Relaxed structures from a DFT study of a recoiling As atom in AlAs (F-43m); bonded to 4 Al, 144-atom cell at 0 K, 52° from pointing at a bonded neighbour, on a line that passes 1.9 Å from the Al atom 4.3 Å ahead

They can include metastable forms, forms that only their symmetry keeps from distorting, and reference structures, such as a clean host or a free molecule. Many lattices were held, and may come from another functional. Learned potentials proposed many of the starting structures, and made any amorphous part.

A supercell after a recoil (72 Al and 72 As atoms), relaxed in r2SCAN:
144
Lattice="11.3525 -8.5144 -8.5144 11.3525 -8.5144 8.5144 -11.3525 -8.5144 8.5144" pbc="T T T"
As 10.07 -9.932 -7.067
Al 8.617 -8.521 -5.675
Al 11.503 -11.349 -5.647
As 7.179 -9.925 -4.263
As 15.703 -12.759 -4.238
As 10.052 -12.726 -4.229
As 12.949 -9.927 -4.203
Al 11.479 -14.169 -2.854
Al 5.748 -8.503 -2.859
Al 8.603 -11.335 -2.839
Al 14.373 -11.315 -2.747
As 10.05 -15.586 -1.434
As 7.183 -12.768 -1.437
As 12.908 -12.75 -1.407
As 4.336 -9.928 -1.429
As 10.034 -9.927 -1.434
As 7.179 -7.096 -1.445
As 4.397 -4.211 -1.443
Al 2.906 -2.835 -0.061
Al 11.437 -17.016 0.004
Al 2.997 -14.254 -0.002
Al 8.612 -14.181 -0.023
Al 14.294 -14.204 0.005
Al 5.759 -11.353 -0.016
Al 11.452 -11.339 -0.025
Al 2.902 -8.507 -0.011
Al 8.597 -8.524 -0.034
Al 0.114 -5.67 -0.01
Al 5.765 -5.68 -0.023
Al 0.347 -11.595 0.213
As 10.03 -18.455 1.43
As 15.678 -18.435 1.424
As 1.535 -15.625 1.424
As 7.225 -15.623 1.411
As 12.86 -15.598 1.418
As 18.547 -15.619 1.41
As -1.324 -12.86 1.445
As 4.38 -12.8 1.425
As 10.023 -12.735 1.372
As 15.716 -12.738 1.367
As 12.913 -9.951 1.378
As 7.177 -9.93 1.395
As 4.342 -7.079 1.413
As -1.348 -7.017 1.44
As 1.528 -4.239 1.409
As 1.683 -9.977 1.566
Al 11.444 -19.871 2.847
Al 17.107 -19.853 2.835
Al 2.962 -17.039 2.828
Al 5.819 -14.201 2.828
Al 17.14 -14.173 2.805
Al 11.452 -14.119 2.792
Al -2.747 -11.356 2.768
Al 8.602 -11.343 2.811
Al 14.319 -11.346 2.829
Al 0.097 -8.517 2.784
Al 5.761 -8.513 2.816
Al 2.914 -5.667 2.843
Al 8.638 -17.019 2.869
Al 14.257 -17.023 2.856
Al 0.106 -14.24 2.867
Al 3.055 -11.39 2.944
Al -2.72 -5.61 2.857
As 7.041 -18.519 4.09
As 15.704 -15.579 4.225
As 10.085 -15.531 4.214
As -4.142 -12.765 4.225
As 12.888 -12.738 4.228
As -1.328 -9.939 4.202
As 10.037 -9.931 4.215
As -4.134 -7.08 4.234
As 1.505 -7.102 4.243
As 7.194 -7.113 4.233
As 12.841 -18.456 4.283
As -1.314 -15.638 4.278
As 4.367 -15.618 4.266
As 1.528 -12.796 4.266
As 7.202 -12.758 4.251
As 4.419 -9.921 4.318
Al 8.402 -20.113 5.446
Al 5.939 -16.937 5.583
Al 0.084 -11.358 5.646
Al 11.439 -11.352 5.644
Al -2.708 -8.501 5.644
Al -5.572 -5.682 5.65
Al 14.281 -19.877 5.671
Al 0.116 -17.04 5.681
Al 11.426 -17.022 5.712
Al -2.742 -14.193 5.662
Al 2.956 -14.185 5.686
Al 8.628 -14.178 5.651
Al 14.33 -14.123 5.657
Al -5.534 -11.329 5.653
Al 5.821 -11.345 5.711
Al 2.912 -8.528 5.671
Al 8.618 -8.525 5.654
Al 5.737 -5.74 5.654
As 9.191 -18.069 6.214
As 12.924 -15.525 7.046
As 12.85 -9.921 7.049
As 12.94 -21.39 7.076
As 7.087 -21.33 7.082
As 1.588 -15.665 7.086
As -1.297 -12.801 7.081
As 10.037 -12.761 7.09
As 4.331 -12.724 7.094
As -4.1 -9.934 7.075
As 1.475 -9.93 7.083
As 7.231 -9.927 7.122
As -6.951 -7.131 7.074
As 4.328 -7.127 7.092
As 7.17 -15.529 7.152
As 10.911 -18.072 7.938
Al 5.664 -19.775 8.392
Al 8.591 -22.718 8.493
Al 3.022 -17.12 8.462
Al 8.69 -17.037 8.457
Al 0.136 -14.222 8.501
Al 5.743 -14.114 8.513
Al -2.715 -11.371 8.507
Al 2.905 -11.328 8.51
Al 8.645 -11.35 8.535
Al -11.245 -8.516 8.512
Al -5.531 -8.533 8.492
Al 5.765 -8.524 8.515
As 7.19 -18.448 9.818
As -7.045 -9.921 9.843
As -1.31 -15.645 9.881
As 4.384 -15.641 9.882
As -4.156 -12.794 9.905
As 1.515 -12.778 9.926
As 7.188 -12.737 9.946
Al -5.696 -11.398 11.215
Al 0.121 -17.032 11.312
Al 5.833 -17.025 11.306
Al -2.736 -14.247 11.298
Al 2.939 -14.214 11.316
As 4.403 -18.433 12.736
As 1.535 -15.632 12.745
As -1.303 -12.871 12.71
As 4.348 -12.788 12.748
Al 2.964 -17.042 14.164
Al 0.109 -14.239 14.182
As -1.33 -15.621 15.599

A supercell after a recoil (72 Al and 72 As atoms), relaxed in r2SCAN:
144
Lattice="11.3525 -8.5144 -8.5144 11.3525 -8.5144 8.5144 -11.3525 -8.5144 8.5144" pbc="T T T"
Al 11.482 -11.346 -5.665
Al 8.624 -8.522 -5.691
As 7.209 -9.943 -4.27
As 12.881 -9.914 -4.245
As 15.681 -12.526 -4.048
Al 11.491 -14.163 -2.843
Al 17.102 -14.134 -2.844
Al 8.642 -11.344 -2.848
Al 5.8 -8.526 -2.837
Al 14.253 -10.921 -2.426
As 10.067 -15.593 -1.433
As 15.733 -15.597 -1.426
As 7.209 -12.758 -1.44
As 12.886 -12.74 -1.41
As 4.371 -9.933 -1.423
As 10.064 -9.935 -1.425
As 7.209 -7.109 -1.408
As 4.386 -4.255 -1.417
Al 2.968 -14.202 -0.014
Al 8.63 -14.178 -0.028
Al 14.292 -14.187 -0.029
Al 0.17 -11.352 -0.003
Al 11.443 -11.384 0.03
Al 5.799 -11.341 -0.009
Al 2.981 -8.482 0.027
Al 8.642 -8.524 -0.002
Al 0.134 -5.691 0.027
Al 5.8 -5.676 0.01
Al 2.957 -2.839 -0.003
As 1.539 -15.616 1.402
As 7.225 -15.601 1.386
As 12.906 -15.606 1.41
As 18.569 -15.599 1.407
As -1.25 -12.765 1.431
As 4.379 -12.765 1.401
As 10.019 -12.785 1.434
As 12.883 -9.951 1.396
As 1.565 -9.922 1.428
As 7.208 -9.923 1.422
As -1.313 -7.128 1.395
As 1.552 -4.247 1.437
As -1.307 -1.431 1.414
As 15.678 -12.807 1.473
As 4.368 -7.025 1.481
Al 8.762 -16.989 2.703
Al 5.778 -19.865 2.848
Al 2.93 -17.055 2.812
Al 14.328 -17.032 2.822
Al 0.141 -14.204 2.843
Al 5.808 -14.176 2.803
Al 11.494 -14.176 2.824
Al 2.973 -11.351 2.842
Al 8.621 -11.346 2.843
Al 0.148 -8.485 2.833
Al 5.803 -8.485 2.84
Al -2.706 -5.693 2.821
Al 17.16 -14.206 2.864
Al 14.28 -11.326 2.856
Al -2.589 -11.39 2.966
Al 2.999 -5.54 2.954
As 7.36 -18.424 4.046
As 12.919 -18.459 4.238
As -1.333 -15.596 4.233
As 4.326 -15.575 4.196
As 10.103 -15.614 4.236
As -4.14 -7.1 4.24
As -1.301 -4.258 4.245
As 10.039 -21.252 4.271
As 15.732 -15.619 4.265
As -4.126 -12.78 4.28
As 1.554 -12.777 4.256
As 7.216 -12.782 4.26
As 12.89 -12.766 4.266
As -1.21 -9.91 4.319
As 4.399 -9.93 4.251
As 10.045 -9.924 4.252
As 1.568 -7.06 4.26
As 7.2 -7.051 4.269
Al 5.985 -16.872 5.351
Al 14.333 -19.897 5.642
Al 0.091 -16.997 5.639
Al 8.703 -14.17 5.636
Al 8.608 -19.775 5.702
Al 11.521 -17.031 5.667
Al -2.723 -14.204 5.694
Al 2.938 -14.196 5.697
Al 14.32 -14.184 5.679
Al 0.164 -11.368 5.713
Al 5.798 -11.358 5.68
Al -5.552 -11.347 5.678
Al 11.467 -11.343 5.673
Al -2.708 -8.507 5.672
Al 2.979 -8.506 5.66
Al 8.623 -8.495 5.669
Al -5.551 -5.677 5.655
As 7.258 -21.326 7.1
As 12.912 -21.297 7.078
As 6.244 -18.452 7.093
As 10.117 -18.449 7.089
As 1.535 -15.642 7.078
As 7.258 -15.565 7.081
As 12.912 -15.601 7.103
As -1.286 -12.792 7.1
As 4.38 -12.784 7.093
As 10.077 -12.773 7.109
As -4.121 -9.935 7.089
As 1.593 -9.935 7.089
As 7.221 -9.933 7.089
As 12.893 -9.935 7.09
As -6.964 -7.101 7.083
Al 2.904 -17.462 8.09
Al 8.704 -22.726 8.544
Al 8.61 -17.117 8.475
Al 0.138 -14.221 8.511
Al 5.749 -14.245 8.511
Al -2.708 -11.361 8.509
Al 2.978 -11.361 8.521
Al 8.621 -11.37 8.511
Al -11.235 -8.527 8.508
Al -5.55 -8.523 8.501
Al 0.164 -8.505 8.468
Al 5.801 -8.508 8.499
Al 5.988 -20.022 8.84
As 4.328 -15.854 9.714
As -1.303 -15.611 9.937
As -4.141 -12.767 9.94
As 1.568 -12.808 9.921
As 7.199 -12.814 9.913
As -1.212 -9.957 9.865
As -6.974 -9.935 9.922
As 4.401 -9.937 9.928
As 7.364 -18.467 10.137
Al 2.999 -14.326 11.229
Al 0.129 -17.038 11.331
Al 5.776 -17.028 11.332
Al 0.149 -11.382 11.347
Al 5.802 -11.382 11.342
Al -2.708 -14.172 11.359
As 1.552 -15.622 12.743
As 4.367 -12.84 12.702
As 4.378 -18.446 12.773
Al 2.957 -17.029 14.185
Al 0.133 -14.176 14.152
As -1.274 -15.608 15.586
